## α-cristobalite SiO2(101) with 4.9 single silanols per nm², band of the antisymmetric Hf-Cl stretch of Cl bonded to Hf (one mode per cell) at the reacting site after the step Sn-O-H* + HfCl4 → Sn-O-HfCl3* + HCl (earlier: SnCl4 binds at O-H and loses Cl as HCl, then H2O replaces the grafted group's Cl with OH, releasing HCl (three times)), 1.6 nm² cell
DFT-PBEsol results
remark: the product may have lower forms
average length of the stretching bonds: 2.389 Å